Computed values

According to r²SCAN+rVV10, trimethylaluminium adsorbed on a full inhibitor layer of (dimethylamino)trimethylsilane (bound by SiMe3(NMe2) → SiC5H14N* + ½ H2; 2.0 per nm²), less one molecule per cell, on W(110) (clean surface) (1.48 nm² supercell) has a shortest adsorbate–surface Al–W distance (Al of the adsorbate, W of the surface) of 2.70 angstrom, a height of the precursor Al atom above the topmost heavy atom of the undisturbed layer of -2.6 angstrom and a sum of the Bader net atomic charges over the adsorbed molecule of -0.07 e.